Computed values

crystal, space group, case, theory, remark, E_surf [J/m^2]
SnGe4Si5 (001), "I-4, No. 82", -, r2SCAN, may be polar, 1.33
MgSe (130), "Cmcm, No. 63", -, r2SCAN, -, 0.44
NaCa4Ag2Te6, P-3m1, (01-12) surface, r2SCAN, -, 0.38
Cs2SrF4, Pbam, (101) surface, r²SCAN+rVV10, -, 0.39
Hf2TiOs2Au2, I4/mmm, (001) surface, r2SCAN, -, 0.89
Cs2Rh2PtGe3 (010), "Cmcm, No. 63", -, PBEsol, -, 0.13
LaB2C2 (001), "P4/mbm, No. 127", -, r²SCAN+rVV10, -, 1.73
Hf2IrPdSnAs, R3m, (0001) surface, r2SCAN, may be polar, 1.80
RbIn31 (101), "I4/mmm, No. 139", -, r2SCAN, -, 0.28
TiCoGa4Ge (102), "P4/mmm, No. 123", spin-restricted, r2SCAN, -, 0.81
NaSr4GaAs2Te3 (010), "Cccm, No. 66", -, r²SCAN+rVV10, -, 0.40
SnV2I6 (01-15), "R3m, No. 160", -, r²SCAN+rVV10, -, 0.19
Mg7MoInSn7Sb16 (110), "P1, No. 1", -, r²SCAN+rVV10, -, 0.60
BaSr2Sn2O7 (111), "P42/mnm, No. 136", -, r2SCAN, -, 1.13
TaNb2B6 (30-32), "P6/mmm, No. 191", -, r2SCAN, -, 1.99
Hf3Au4Sn4 (100), "Cm, No. 8", -, r2SCAN, may be polar, 1.28
Li3Ta8Ir8Al3Sn5 (10-14), "R3m, No. 160", -, r2SCAN, may be polar, 2.31
monoclinic Ga2S3 (010), -, -, r2SCAN, -, 0.44
HgIn6Te4, P-1, (1-10) surface, r²SCAN+rVV10, perhaps lowered by a distortion, 0.36
Ti2ReAl, Fm-3m, (111) surface, PBEsol, -, 2.46
Ga4As2O9, P2/m, (001) surface, r2SCAN, perhaps lowered by a distortion, 1.21
Li2Ag8Pb5Mg5S20 (301), "I-4, No. 82", -, r2SCAN, perhaps lowered by a distortion, 0.46
LiBi4S7 (31-1), "Cm, No. 8", -, r²SCAN+rVV10, -, 0.32
Hf3Nb2Si3 (10-10), "P63/mcm, No. 193", -, r2SCAN, -, 2.44
Lu2Zn6Th2O6S7, Amm2, (001) surface, r2SCAN, -, 0.75
CsAg7Bi8F32 (101), "I4/mmm, No. 139", -, r2SCAN, -, 0.30
La2NiHfO6 (112), "P21/c, No. 14", -, r²SCAN+U, -, 1.29
Cd2(SO4)S (102), "I-42d, No. 122", -, r2SCAN, -, 0.37
CsAcO2 (102), "P4/nmm, No. 129", -, r²SCAN+rVV10, -, 0.33
Nb35WN18 (010), "Cm, No. 8", -, r2SCAN, -, 2.80
CsZr4N5 (010), "Cmmm, No. 65", -, r²SCAN+rVV10, -, 1.30
Sr2NiSi2 (101), "C2/m, No. 12", spin-restricted, r2SCAN, -, 0.76